DFT results

Task: estimate the Boltzmann equation in r2SCAN result for tetragonal YVO$_4$ (space group #141).
Answer: avg. lattice thermal conductivity (LTC) at 600 K with the r2SCAN meta-GGA 4.6 W/m-K